DFT results

* amorphous Ga-Zn oxide (Ga:Zn = 1:2), O atom (bonded to 1 Ga and 3 Zn at 1.84 to 2.19 Å), defect-free, quenched sample 5: r2SCAN meta-GGA (remark: such values missed their lab check; a learned potential made the glass) ¹⁷O quadrupolar coupling constant C_Q -2.06 MHz, quadrupolar asymmetry parameter η_Q 0.60
* amorphous gallium-zinc oxide (2:1 Ga:Zn), O atom (bonded to 3 Ga; 3.33 Å from the defect) at interstitial H (charge +1; as a hydroxyl; nearest metals Ga at 2.4 Å, Zn at 2.5 Å, Ga at 2.6 Å, Ga at 3.0 Å and Ga at 3.1 Å): HSE06 on r2SCAN geometries (remark: such values missed their lab check; a learned potential made the glass) ¹⁷O quadrupolar coupling constant C_Q 6.22 MHz
* amorphous indium-zinc oxide (1:2 In:Zn), O atom (bonded to 1 In and 3 Zn; 3.80 Å from the defect) at interstitial H (charge -1; as a hydroxyl; nearest metals Zn at 2.4 Å, In at 2.5 Å, Zn at 2.6 Å, In at 2.7 Å and Zn at 2.7 Å): HSE06 on r2SCAN geometries (remark: such values missed their lab check; a learned potential made the glass; it may ionize in a larger cell; metals trap two of the electrons, and in HSE06 such forms are almost never as stable as charge +1) ¹⁷O quadrupolar coupling constant C_Q 1.41 MHz
* amorphous indium-gallium oxide (2:1 In:Ga), O atom (bonded to 2 In and 1 Ga; to 3 In and 1 Ga without the defect; 3.72 Å from the defect) at interstitial H (charge +1; as a hydroxyl; nearest metals In at 2.6 Å, Ga at 2.6 Å, In at 2.7 Å, In at 2.8 Å and In at 3.5 Å): HSE06 on r2SCAN geometries (remark: such values missed their lab check; a learned potential made the glass) ¹⁷O quadrupolar coupling constant C_Q 4.34 MHz
* amorphous In-Ga-Zn oxide (In:Ga:Zn = 2:3:1), O atom (bonded to 1 In and 2 Ga; 3.44 Å from the defect) at an O vacancy (charge +2; the missing O was bonded to 1 In and 2 Ga; nearest metals Ga at 2.3 Å, Ga at 2.4 Å, In at 2.6 Å, Zn at 2.8 Å and Ga at 3.1 Å): HSE06 on r2SCAN geometries (remark: such values missed their lab check; a learned potential made the glass; includes a lasting rearrangement of the glass) ¹⁷O quadrupolar coupling constant C_Q 5.86 MHz
* a-In–Ga–Zn–O with cation ratio In:Ga:Zn = 10:1:1, O atom (bonded to 2 In and 1 Ga; 3.24 Å from the defect) at an O vacancy (charge +2; the missing O was bonded to 2 In and 1 Zn; nearest metals Zn at 1.9 Å, In at 2.2 Å, In at 2.3 Å, In at 3.2 Å and In at 3.5 Å): r2SCAN meta-GGA (remark: such values missed their lab check; a learned potential made the glass) ¹⁷O quadrupolar coupling constant C_Q 4.86 MHz, quadrupolar asymmetry parameter η_Q 0.89
* amorphous In-Ga-Zn oxide (In:Ga:Zn = 4:1:1), O atom (bonded to 2 In and 1 Zn; 3.27 Å from the defect) at an O vacancy (charge +2; the missing O was bonded to 3 In; nearest metals In at 2.3 Å, In at 2.5 Å, In at 2.8 Å, In at 3.0 Å and In at 3.1 Å): r2SCAN meta-GGA (remark: such values missed their lab check; a learned potential made the glass) ¹⁷O quadrupolar coupling constant C_Q 4.29 MHz, quadrupolar asymmetry parameter η_Q 0.47
* In2O3 in the amorphous state, O atom (bonded to 3 In; 3.57 Å from the defect) at interstitial H (charge +1; as a hydroxyl; nearest metals In at 2.6 Å, In at 2.7 Å, In at 3.1 Å, In at 3.3 Å and In at 3.4 Å): r2SCAN meta-GGA (remark: such values missed their lab check; a learned potential made the glass; includes a lasting rearrangement of the glass) ¹⁷O quadrupolar coupling constant C_Q -3.48 MHz, quadrupolar asymmetry parameter η_Q 0.72
* a-In–Ga–Zn–O with cation ratio In:Ga:Zn = 2:1:3, O atom (neighbours Zn at 1.85 Å (which has 4 O), Zn at 1.91 Å (4 O), Zn at 1.94 Å (4 O); 3.01 Å from the defect) at an O vacancy holding one H (charge -1; as H on metal; the missing O was bonded to 2 In, 1 Ga and 1 Zn; nearest metals In at 2.0 Å, In at 2.2 Å, Zn at 2.5 Å, Ga at 3.0 Å and Zn at 3.1 Å): HSE06 on r2SCAN geometries (remark: such values missed their lab check; a learned potential made the glass; metals trap two of the electrons, and in HSE06 such forms are almost never as stable as charge +1) ¹⁷O quadrupolar coupling constant C_Q 5.98 MHz, quadrupolar asymmetry parameter η_Q 0.25
* amorphous indium-zinc oxide (2:1 In:Zn), O atom (bonded to 3 In; 2.80 Å from the defect) at interstitial H (charge -1; as H on metal; nearest metals In at 1.9 Å, In at 2.0 Å, Zn at 2.5 Å, Zn at 2.8 Å and In at 3.0 Å): LAK on r2SCAN geometries (remark: such values missed their lab check; a learned potential made the glass; usually not the lowest form at this charge) ¹⁷O quadrupolar coupling constant C_Q 3.83 MHz
* reduced-density amorphous InGaZnO4 (ρ = 5.24 g cm⁻³), O atom (bonded to 1 In, 2 Ga and 1 Zn; to 1 In, 1 Ga and 1 Zn without the defect; 3.36 Å from the defect) at an O vacancy with one H 3.1 Å away (charge -1; as H on metal; the missing O was bonded to 1 In, 2 Ga and 1 Zn; the metals nearest to the vacant site are Zn at 1.6 Å, In at 2.0 Å, Ga at 2.3 Å, In at 3.2 Å and Ga at 3.4 Å): HSE06 on r2SCAN geometries (remark: such values missed their lab check; a learned potential made the glass; it may ionize in a larger cell; metals trap two of the electrons, and in HSE06 such forms are almost never as stable as charge +1) ¹⁷O quadrupolar coupling constant C_Q -2.49 MHz
* a-In–Ga–Zn–O with cation ratio In:Ga:Zn = 3:2:1, O atom (bonded to 1 In, 1 Ga and 1 Zn at 1.83 to 2.04 Å), defect-free, quenched sample 5: r2SCAN meta-GGA (remark: such values missed their lab check; a learned potential made the glass) ¹⁷O quadrupolar coupling constant C_Q 5.46 MHz, quadrupolar asymmetry parameter η_Q 0.36
* a-In–Ga–Zn–O with cation ratio In:Ga:Zn = 1:2:1, O atom (bonded to 2 Ga and 1 Zn; 3.70 Å from the defect) at interstitial H (charge +1; as a hydroxyl; nearest metals In at 2.6 Å, Zn at 2.7 Å, In at 2.8 Å, Zn at 2.9 Å and In at 3.0 Å): LAK on r2SCAN geometries (remark: such values missed their lab check; a learned potential made the glass) ¹⁷O quadrupolar coupling constant C_Q 4.47 MHz
* a-In–Ga–Zn–O with cation ratio In:Ga:Zn = 3:1:1, O atom (bonded to 2 Ga; to 2 In and 1 Ga without the defect; 3.73 Å from the defect) at interstitial H (charge -1; as a hydroxyl; nearest metals Zn at 2.4 Å, Zn at 2.7 Å, In at 2.7 Å, In at 2.9 Å and In at 2.9 Å): LAK on r2SCAN geometries (remark: such values missed their lab check; a learned potential made the glass; metals trap two of the electrons, and in HSE06 such forms are almost never as stable as charge +1; includes a lasting rearrangement of the glass) ¹⁷O quadrupolar coupling constant C_Q -4.26 MHz
* amorphous In-Zn oxide (In:Zn = 1:1), O atom (bonded to 3 In and 1 Zn; to 2 In and 1 Zn without the defect; 3.73 Å from the defect) at an O vacancy holding one H (charge +1; as H on metal; the missing O was bonded to 1 In and 3 Zn; nearest metals Zn at 2.0 Å, In at 2.2 Å, Zn at 2.3 Å, In at 3.0 Å and Zn at 3.1 Å): LAK on r2SCAN geometries (remark: such values missed their lab check; a learned potential made the glass; includes a lasting rearrangement of the glass) ¹⁷O quadrupolar coupling constant C_Q 2.78 MHz
* amorphous gallium-zinc oxide (1:1 Ga:Zn), O atom (bonded to 1 Ga and 3 Zn; 3.33 Å from the defect) at an O vacancy (charge 0; the missing O was bonded to 2 Ga and 1 Zn; nearest metals Ga at 1.4 Å, Zn at 1.9 Å, Ga at 2.0 Å, Ga at 3.3 Å and Ga at 3.4 Å): r2SCAN meta-GGA (remark: such values missed their lab check; a learned potential made the glass) ¹⁷O quadrupolar coupling constant C_Q -3.56 MHz, quadrupolar asymmetry parameter η_Q 0.31
* a-In–Ga–Zn–O with cation ratio In:Ga:Zn = 2:1:2, O atom (bonded to 1 In and 2 Ga; 2.66 Å from the defect) at interstitial H (charge -1; as H on metal; nearest metals Ga at 1.6 Å, Ga at 1.9 Å, Zn at 3.1 Å, In at 3.1 Å and Ga at 3.4 Å): LAK on r2SCAN geometries (remark: such values missed their lab check; a learned potential made the glass; usually not the lowest form at this charge; includes a lasting rearrangement of the glass) ¹⁷O quadrupolar coupling constant C_Q 4.51 MHz
* a-In–Ga–Zn–O with cation ratio In:Ga:Zn = 4:2:3, O atom (bonded to 1 In, 1 Ga and 1 Zn; 3.02 Å from the defect) at interstitial H (charge -1; as H on metal; nearest metals Zn at 1.6 Å, In at 2.0 Å, Zn at 2.7 Å, Zn at 2.8 Å and Zn at 3.1 Å): HSE06 on r2SCAN geometries (remark: such values missed their lab check; a learned potential made the glass; usually not the lowest form at this charge; includes a lasting rearrangement of the glass) ¹⁷O quadrupolar coupling constant C_Q 5.41 MHz
* a-In–Ga–Zn–O with cation ratio In:Ga:Zn = 1:3:2, O atom (bonded to 2 In and 2 Ga; to 1 In and 2 Ga without the defect; 3.43 Å from the defect) at an O vacancy (charge +2; the missing O was bonded to 3 Ga and 1 Zn; nearest metals Ga at 2.1 Å, Ga at 2.3 Å, Ga at 2.3 Å, Zn at 2.4 Å and Ga at 3.0 Å): HSE06 on r2SCAN geometries (remark: such values missed their lab check; a learned potential made the glass) ¹⁷O quadrupolar coupling constant C_Q 3.99 MHz
* amorphous indium-zinc oxide (1:5 In:Zn), O atom (bonded to 1 In and 3 Zn; 3.11 Å from the defect) at an O vacancy holding one H (charge +1; as H on metal; the missing O was bonded to 4 Zn; nearest metals Zn at 1.9 Å, Zn at 1.9 Å, Zn at 2.1 Å, Zn at 2.6 Å and Zn at 3.2 Å): HSE06 on r2SCAN geometries (remark: such values missed their lab check; a learned potential made the glass; the sign means little, as η is near 1) ¹⁷O quadrupolar coupling constant C_Q 2.07 MHz
* amorphous indium-gallium oxide (1:2 In:Ga), O atom (neighbours Ga at 1.86 Å (which has 5 O), Ga at 1.93 Å (5 O), In at 2.44 Å (6 O); 2.87 Å from the defect) at an O vacancy (charge +2; the missing O was bonded to 1 In and 2 Ga; nearest metals Ga at 2.1 Å, Ga at 2.4 Å, Ga at 2.8 Å, In at 3.2 Å and Ga at 3.4 Å): LAK on r2SCAN geometries (remark: such values missed their lab check; a learned potential made the glass; includes a lasting rearrangement of the glass) ¹⁷O quadrupolar coupling constant C_Q 5.06 MHz, quadrupolar asymmetry parameter η_Q 0.41
* amorphous indium-zinc oxide (5:1 In:Zn), O atom (bonded to 2 In and 1 Zn; 1.75 Å from the defect) at interstitial H (charge +1; as a hydroxyl; nearest metals Zn at 2.4 Å, In at 2.6 Å, Zn at 2.7 Å, In at 2.7 Å and In at 2.8 Å): HSE06 on r2SCAN geometries (remark: such values missed their lab check; a learned potential made the glass) ¹⁷O quadrupolar coupling constant C_Q -3.66 MHz
* a-In–Ga–Zn–O with cation ratio In:Ga:Zn = 3:1:2, O atom (bonded to 1 In, 1 Ga and 2 Zn; 3.32 Å from the defect) at an O vacancy holding one H (charge +1; as H on metal; the missing O was bonded to 1 In and 2 Zn; nearest metals Zn at 1.9 Å, Zn at 2.0 Å, In at 2.1 Å, In at 3.3 Å and Ga at 3.4 Å): r2SCAN meta-GGA (remark: such values missed their lab check; a learned potential made the glass) ¹⁷O quadrupolar coupling constant C_Q 1.68 MHz, quadrupolar asymmetry parameter η_Q 0.38
* amorphous Ga-Zn oxide (Ga:Zn = 1:5), O atom (bonded to 4 Zn; 3.72 Å from the defect) at interstitial H (charge +1; as a hydroxyl; nearest metals Zn at 2.4 Å, Ga at 2.5 Å, Zn at 2.6 Å, Zn at 2.6 Å and Zn at 2.8 Å): r2SCAN meta-GGA (remark: such values missed their lab check; a learned potential made the glass; includes a lasting rearrangement of the glass; the sign means little, as η is near 1) ¹⁷O quadrupolar coupling constant C_Q 3.18 MHz, quadrupolar asymmetry parameter η_Q 0.97
* amorphous indium-gallium oxide (1:5 In:Ga), O atom (bonded to 3 Ga at 1.88 to 1.92 Å), defect-free, quenched sample 6: r2SCAN meta-GGA (remark: such values missed their lab check; a learned potential made the glass) ¹⁷O quadrupolar coupling constant C_Q 6.51 MHz, quadrupolar asymmetry parameter η_Q 0.24
* amorphous In-Ga-Zn oxide (In:Ga:Zn = 2:1:1), O atom (bonded to 3 In and 1 Zn; 3.29 Å from the defect) at interstitial H (charge +1; as a hydroxyl; nearest metals Zn at 2.5 Å, In at 2.5 Å, Ga at 2.7 Å, In at 2.7 Å and In at 2.9 Å): HSE06 on r2SCAN geometries (remark: such values missed their lab check; a learned potential made the glass; includes a lasting rearrangement of the glass) ¹⁷O quadrupolar coupling constant C_Q 1.75 MHz
* Ga2O3 in the amorphous state, O atom (bonded to 3 Ga; 1.63 Å from the defect) at interstitial H (charge -1; as a hydroxyl; nearest metals Ga at 2.4 Å, Ga at 2.6 Å, Ga at 2.6 Å, Ga at 2.7 Å and Ga at 2.8 Å): r2SCAN meta-GGA (remark: such values missed their lab check; a learned potential made the glass; metals trap two of the electrons; includes a lasting rearrangement of the glass) ¹⁷O quadrupolar coupling constant C_Q 4.85 MHz, quadrupolar asymmetry parameter η_Q 0.43
* a-In–Ga–Zn–O with cation ratio In:Ga:Zn = 1:3:6, O atom (bonded to 1 Ga and 2 Zn; 3.91 Å from the defect) at interstitial H (charge -1; as a hydroxyl; nearest metals Zn at 2.6 Å, Zn at 2.6 Å, Zn at 2.6 Å, Ga at 2.6 Å and Zn at 2.8 Å): r2SCAN meta-GGA (remark: such values missed their lab check; a learned potential made the glass; it may ionize in a larger cell; metals trap two of the electrons, and in HSE06 such forms are almost never as stable as charge +1; includes a lasting rearrangement of the glass) ¹⁷O quadrupolar coupling constant C_Q 4.65 MHz, quadrupolar asymmetry parameter η_Q 0.39
* amorphous indium-gallium oxide (3:1 In:Ga), O atom (bonded to 3 In and 1 Ga; 3.08 Å from the defect) at interstitial H (charge -1; as H on metal; nearest metals In at 1.8 Å, In at 2.3 Å, Ga at 2.4 Å, Ga at 2.6 Å and Ga at 2.9 Å): r2SCAN meta-GGA (remark: such values missed their lab check; a learned potential made the glass; it may ionize in a larger cell; usually not the lowest form at this charge) ¹⁷O quadrupolar coupling constant C_Q -2.35 MHz, quadrupolar asymmetry parameter η_Q 0.61
* amorphous Ga-Zn oxide (Ga:Zn = 5:1), O atom (bonded to 3 Ga at 1.84 to 1.86 Å) (the lower in coupling of 2 such), defect-free, quenched sample 6: r2SCAN meta-GGA (remark: such values missed their lab check; a learned potential made the glass) ¹⁷O quadrupolar coupling constant C_Q 6.07 MHz, quadrupolar asymmetry parameter η_Q 0.27
* a-In–Ga–Zn–O with cation ratio In:Ga:Zn = 1:1:2, O atom (bonded to 4 Zn; 3.11 Å from the defect) at an O vacancy (charge +2; the missing O was bonded to 1 Ga and 3 Zn; nearest metals Zn at 1.7 Å, Zn at 2.4 Å, Ga at 2.4 Å, Zn at 3.0 Å and Ga at 3.3 Å): r2SCAN meta-GGA (remark: such values missed their lab check; a learned potential made the glass; includes a lasting rearrangement of the glass; the sign means little, as η is near 1) ¹⁷O quadrupolar coupling constant C_Q 1.05 MHz, quadrupolar asymmetry parameter η_Q 0.92